Computed values

Q: What does HSE06 give for B on Al's site next to interstitial H in wurtzite AlN (P63mc) (charge 0, spin 1/2, about Cs symmetry, nucleus: H with 1 N at 1.02 Å, part of the defect, 1.88 Å from the atom with the most spin) (remark: this charge is never the stable one)?
A: The ¹H HFC Axx (principal value of smallest magnitude) is -6.89 MHz, the middle principal ¹H HFC value by magnitude is -7.10 MHz and the ¹H principal hyperfine coupling constant (largest in magnitude) is 16.0 MHz.